methylated amorphous SiO2 with 2.8 Si-CH3/nm² and 1.4 OH/nm² (model of SiOCH), reaction C4H11O3Si* + H* → C4H10 + H2O3Si* at a full inhibitor layer of butyltrihydroxysilane (bound by Si(nBu)(OH)3 → SiC4H11O3* + H*; 2.8 per nm²), lateral cell area: 1.45 nm² by transition-state theory on HSE06-D3(BJ)//r²SCAN+rVV10 (remark: r2SCAN+rVV10 missed its lab check on layers' densities and losses; one patch of a glass that a learned potential made; the slab may have a lower form) => Arrhenius activation energy of the forward reaction (250 °C) 2.56 eV, log10 of the rate constant of the forward reaction in s⁻¹ (250 °C) -11.9, log10 of the reverse rate constant in s⁻¹ (250 °C) -21.3
amorphous HfO2 with 6.7 OH/nm², reaction C6H11O* + H* → C6H12O at a full inhibitor layer of 3-hexyne (bound by hexyne + H* → C6H11*; 2.5 per nm²), lateral cell area: 1.19 nm² by transition-state theory on ωB97M-V//r²SCAN+rVV10 (remark: r2SCAN+rVV10 missed its lab check on layers' densities and losses; one patch of a glass that a learned potential made) => Arrhenius activation energy of the forward reaction (250 °C) 0.58 eV, log10 of the rate constant of the forward reaction in s⁻¹ (250 °C) 7.9, log10 of the reverse rate constant in s⁻¹ (250 °C) 10.9, Arrhenius activation energy of desorption of the gaseous product (250 °C) 1.25 eV, log10 of the rate constant of desorption of the gaseous product in s⁻¹ (250 °C) 6.0
amorphous Al2O3 with 7.2 OH/nm², reaction C5H15N2OSi* + H* → C5H16N2OSi at a full inhibitor layer of tris(dimethylamino)(methyl)silane (bound by SiMe(NMe2)3 + H* → SiC5H15N2* + C2H7N; 1.8 per nm²), lateral cell area: 1.11 nm² by transition-state theory on r²SCAN+rVV10 (remark: this method missed its lab check on layers' densities and losses; one patch of a glass that a learned potential made; the slab has a lower form) => Arrhenius activation energy of the forward reaction (250 °C) 0.68 eV, log10 of the prefactor of the forward reaction in s⁻¹ (250 °C) 14.0, log10 of the rate constant of the forward reaction in s⁻¹ (250 °C) 7.4, log10 of the reverse rate constant in s⁻¹ (250 °C) 12.8, Arrhenius activation energy of desorption of the gaseous product (250 °C) 1.13 eV, log10 of the prefactor of desorption of the gaseous product in s⁻¹ (250 °C) 18.8